formula & symmetry & theory & result \\
\hline
Cu2Au6Al & P42/mnm, tetragonal & r2SCAN & electronic DOS at the Fermi energy 0.29 per eV per atom \\
Hf3ZnN & Cmcm, orthorhombic & r2SCAN & average volume per atom 16.3 A^3/atom \\
VCrMn2 & Fm-3m, cubic & r2SCAN & net magnetization 0.25 μB per atom \\
Na2Tl3I3Br2 & I4/mmm & r2SCAN+rVV10 & m_e* (∥ ab) 0.29 m_e \\